First-principles data

* Hf2NbGe (P4/mmm, tetragonal): MACE-MPA-0 (machine-learned potential) Voigt–Reuss–Hill shear modulus 56.40 GPa, VRH Young's modulus 150.1 GPa, C11 196.5 GPa, C12 140.7 GPa, C13 98.07 GPa, C33 265.3 GPa
* Sc2Ir6B (Fm-3m, cubic): PET-OMat-S (machine-learned potential) Voigt–Reuss–Hill shear modulus 129.7 GPa, VRH Young's modulus 330.5 GPa, C11 394.6 GPa, C12 168.4 GPa, C44 142.1 GPa, Poisson's ratio νH in the Hill approximation 0.274
* Cs2Fe2IBr5 (Cm, monoclinic): DFT-PBEsol Voigt–Reuss–Hill shear modulus 4.56 GPa, VRH Young's modulus 11.87 GPa, max. Γ phonon freq. (computed cell) 267.5 cm-1, maximum spin magnetic moment on a single atom 3.284 μ_B, Poisson's ratio νH in the Hill approximation 0.300, longitudinal wave velocity of the polycrystalline aggregate 1.935 km s⁻¹
* RuNbO4 (P-42_1m, tetragonal): MACE-MPA-0 (machine-learned potential) Voigt–Reuss–Hill shear modulus 74.41 GPa, VRH Young's modulus 201.7 GPa, C11 293.4 GPa, C12 234.8 GPa, C13 174.9 GPa, C33 336.7 GPa
* BaGaAl (P4/nmm, tetragonal): DFT-PBEsol Voigt–Reuss–Hill shear modulus 22.52 GPa, VRH Young's modulus 53.53 GPa, C11 77.43 GPa, C12 11.60 GPa, C13 18.14 GPa, C33 29.67 GPa
* InGa2B2P5 (R3m, rhombohedral): PET-OMAD-S+D3(BJ) (machine-learned potential) Voigt–Reuss–Hill shear modulus 52.56 GPa, VRH Young's modulus 133.6 GPa, C11 154.7 GPa, C12 55.94 GPa, C13 58.38 GPa, C33 235.7 GPa
* LiSbO2 (P2_1/m, monoclinic): SevenNet-l3i5 (machine-learned potential) Voigt–Reuss–Hill shear modulus 11.08 GPa, VRH Young's modulus 23.02 GPa, Poisson's ratio νH in the Hill approximation 0.039, longitudinal wave velocity of the polycrystalline aggregate 2.434 km s⁻¹, aggregate shear-wave velocity VS 1.686 km s⁻¹, Debye temperature ΘD from the average sound velocity 211.8 K
* TiCoRhAl (I-4m2, tetragonal): MACE-MPA-0 (machine-learned potential) Voigt–Reuss–Hill shear modulus 70.80 GPa, VRH Young's modulus 189.2 GPa, Poisson's ratio νH in the Hill approximation 0.336, longitudinal wave velocity of the polycrystalline aggregate 6.269 km s⁻¹, aggregate shear-wave velocity VS 3.114 km s⁻¹, Debye temperature ΘD from the average sound velocity 437.4 K
* Y3MnAl3Si2 (P-62m): SevenNet-0 (machine-learned potential) Voigt–Reuss–Hill shear modulus 30.98 GPa, VRH Young's modulus 81.17 GPa, C11 93.85 GPa, C12 50.00 GPa, C13 57.36 GPa, C33 138.2 GPa
* Ta2Mo5 (I4/mmm, tetragonal): EAM (force field) Voigt–Reuss–Hill shear modulus 103.6 GPa, VRH Young's modulus 272.0 GPa, C11 373.1 GPa, C12 175.8 GPa, C13 174.7 GPa, C33 383.2 GPa
* Ir8Rh2Co (C2/m, monoclinic): MACE-MPA-0 (machine-learned potential) Voigt–Reuss–Hill shear modulus 201.3 GPa, VRH Young's modulus 513.0 GPa, Poisson's ratio νH in the Hill approximation 0.274, longitudinal wave velocity of the polycrystalline aggregate 5.788 km s⁻¹, aggregate shear-wave velocity VS 3.228 km s⁻¹, Debye temperature ΘD from the average sound velocity 443.1 K
* V2Co3Ni (C2, monoclinic): MACE-MPA-0 (machine-learned potential) Voigt–Reuss–Hill shear modulus 76.42 GPa, VRH Young's modulus 204.7 GPa, max. Γ phonon freq. (computed cell) 254.9 cm-1, enthalpy of mixing ΔH_mix from the Immm end members VNi2 and VCo2 14.69 meV/atom, Poisson's ratio νH in the Hill approximation 0.340, longitudinal wave velocity of the polycrystalline aggregate 6.180 km s⁻¹
* Zr6CO2 (P-31m): SevenNet-0 (machine-learned potential) Voigt–Reuss–Hill shear modulus 18.23 GPa, VRH Young's modulus 52.49 GPa, C11 208.0 GPa, C12 123.8 GPa, C13 119.3 GPa, C33 174.6 GPa
* TiTaW (P3m1, trigonal): EAM (force field) Voigt–Reuss–Hill shear modulus 76.34 GPa, VRH Young's modulus 199.9 GPa, C11 293.2 GPa, C12 120.0 GPa, C13 105.5 GPa, C33 323.3 GPa
* InGaSb2 (Pmc2_1, orthorhombic): DFT-PBEsol Voigt–Reuss–Hill shear modulus 23.44 GPa, VRH Young's modulus 60.16 GPa, Poisson's ratio νH in the Hill approximation 0.283, empirical Vickers hardness estimate 3.540 GPa, longitudinal wave velocity of the polycrystalline aggregate 3.705 km s⁻¹, aggregate shear-wave velocity VS 2.038 km s⁻¹
* Nb5WMn4 (P4/mmm, tetragonal): SevenNet-0 (machine-learned potential) Voigt–Reuss–Hill shear modulus 28.75 GPa, VRH Young's modulus 82.75 GPa, C11 332.0 GPa, C12 182.0 GPa, C13 184.6 GPa, C33 281.8 GPa
* Rh2NiInB (P4/mmm, tetragonal): DFT-HSE06 Voigt–Reuss–Hill shear modulus 95.82 GPa, VRH Young's modulus 249.2 GPa, C11 395.5 GPa, C12 132.8 GPa, C13 118.4 GPa, C33 347.8 GPa
* Hf4Cu4Sn2Si2As3P (Fmm2): SevenNet-0 (machine-learned potential) Voigt–Reuss–Hill shear modulus 33.47 GPa, VRH Young's modulus 92.47 GPa, max. Γ phonon freq. (computed cell) 269.7 cm-1, enthalpy of mixing ΔH_mix from the P-4m2 end members Hf2Cu2SnSiAs2 and Hf2Cu2SnSiP2 -2.887 meV/atom, Poisson's ratio νH in the Hill approximation 0.381, longitudinal wave velocity of the polycrystalline aggregate 4.341 km s⁻¹
* Hf2TaGe2 (P4/mbm, tetragonal): SevenNet-0 (machine-learned potential) Voigt–Reuss–Hill shear modulus 45.38 GPa, VRH Young's modulus 124.0 GPa, C11 221.4 GPa, C12 126.6 GPa, C13 123.8 GPa, C33 204.5 GPa
* Pd5Ni (R32, rhombohedral): MEAM (force field) Voigt–Reuss–Hill shear modulus 54.65 GPa, VRH Young's modulus 149.7 GPa, C11 280.7 GPa, C12 166.5 GPa, C13 133.2 GPa, C33 290.5 GPa
* InGa2B2N5 (P1): PET-OMat-S (machine-learned potential) Voigt–Reuss–Hill shear modulus 127.4 GPa, VRH Young's modulus 315.8 GPa, max. Γ phonon freq. (computed cell) 977.9 cm-1, enthalpy of mixing ΔH_mix from the Cm end members InGa4N5 and InB4N5 101.2 meV/atom, Poisson's ratio νH in the Hill approximation 0.239, longitudinal wave velocity of the polycrystalline aggregate 7.927 km s⁻¹
* TaIrCo (P63/mmc): MACE-MPA-0 (machine-learned potential) Voigt–Reuss–Hill shear modulus 133.1 GPa, VRH Young's modulus 350.6 GPa, C11 508.1 GPa, C12 254.7 GPa, C13 188.0 GPa, C33 598.9 GPa
* NaTeAsO5 (P-1, triclinic): MACE-MPA-0 (machine-learned potential) Voigt–Reuss–Hill shear modulus 20.69 GPa, VRH Young's modulus 50.71 GPa, max. Γ phonon freq. (computed cell) 844.9 cm-1, Poisson's ratio νH in the Hill approximation 0.225, longitudinal wave velocity of the polycrystalline aggregate 3.749 km s⁻¹, aggregate shear-wave velocity VS 2.232 km s⁻¹
* Na2CdBr3Cl (Amm2, orthorhombic): DFT-PBEsol Voigt–Reuss–Hill shear modulus 9.38 GPa, VRH Young's modulus 23.57 GPa, max. Γ phonon freq. (computed cell) 192.9 cm-1, enthalpy of mixing ΔH_mix from the Cmmm end members Na2CdBr4 and Na2CdCl4 5.340 meV/atom, Poisson's ratio νH in the Hill approximation 0.256, longitudinal wave velocity of the polycrystalline aggregate 2.793 km s⁻¹